When the (11-1) face of AgTiO(AsO$_4$) [C2/c] (outermost layer Ag, subsurface O, from the bulk band edges) is calculated with HSE, the ionization energy is 7.74 eV. We ran HSE on the Si$_2$BP(101) surface [I-42d] (outermost layer a half layer of Si, subsurface P, from the bulk band edges) and found that its ionization energy is 5.39 eV. We ran HSE on the high-temperature monoclinic BiPO$_4$(101) surface (outermost layer O, subsurface O and BiP, from the bulk band edges) and found that its ionization energy is 8.24 eV. When the (-113) surface of K4SnO4 [P-1] (ending in O over K, from the bulk band edges) is calculated with r²SCAN, the ionization energy is 4.41 eV. When the Sc$_2$(HPO$_3$)$_3$(10-10) surface [P6$_3$/m] (outermost layer H, subsurface P, from the bulk band edges) is calculated with HSE, the ionization energy is 8.30 eV. When the CuMg$_2$InSe$_4$(110) surface [Cm] (outermost layer Cu, subsurface Se, from the bulk band edges) is calculated with r²SCAN+rVV10, the ionization energy is 4.97 eV. We ran HSE on the C$_9$H$_{11}$ClCuN$_6$(100) surface [Pmn2$_1$] (outermost layer CuC$_3$N$_2$H$_3$Cl, subsurface H, from the bulk band edges) and found that its ionization energy is 7.18 eV. We ran HSE on the (H$_3$O)CdCl$_3$(001) surface [Pnma] (outermost layer H, subsurface O, from the bulk band edges) and found that its ionization energy is 7.33 eV. We ran HSE on the (110) surface of SrRh2F11 [I4/mcm] (ending in 4 F over Rh2F3 (out of Rh2F4) and 4 F, from the bulk band edges) and found that its ionization energy is 9.12 eV. When the HgCd$_2$O$_3$(01-12) surface [R-3m] (outermost layer Cd, subsurface O, from the bulk band edges) is calculated with HSE, the ionization energy is 5.40 eV. When the (101) surface of AgPtGaO4 [Imma] (ending in Ag over 3 O, from the bulk band edges) is calculated with HSE, the ionization energy is 6.96 eV. When the CaBiO$_3$(010) surface [P2$_1$/c] (outermost layer O, subsurface O and CaO, from the bulk band edges) is calculated with HSE, the ionization energy is 5.25 eV.